First-principles data

transition-state theory on optB88-vdW//r2SCAN+rVV10 predicts that the reaction [C11H19O2]* + HfCp(NMe2)3 → NMe2* + [C11H19O2]Hf(C5H5)(NMe2)2 (HfCp(NMe2)3 = (cyclopentadienyl)tris(dimethylamido)hafnium) at a full inhibitor layer of 2,2,6,6-tetramethyl-3,5-heptanedione (enol) (bound by Hthd + OH* → C11H19O2* + H2O; 1.4 per nm²) on amorphous SiO₂ with 4.1 OH/nm² (1.45 nm² cell, gas at 10 Pa) (remark: not checked against measurements; from a constrained structure, not a true saddle; one patch of a glass that a learned potential made; the final products' energy is unknown; the reference layer relaxed to a lower form; the slab has a lower form; with estimated vibrations) has a lg(r_net / s⁻¹) per site, competing pathways excluded, T = 150 °C of -43.6, a lg(r_net / s⁻¹) per site, competing pathways excluded, T = 250 °C of -36.4 and a lg(r_net / s⁻¹) per site, competing pathways excluded, T = 350 °C of -31.5.